First-principles data

compound  symmetry  functional  shear modulus [GPa]  Young's modulus [GPa]
CaCu₂O₃  Pmmn  r2SCAN+U  34  86
Sc₆Te₂S  P2₁/c  DFT (r2SCAN)  35  89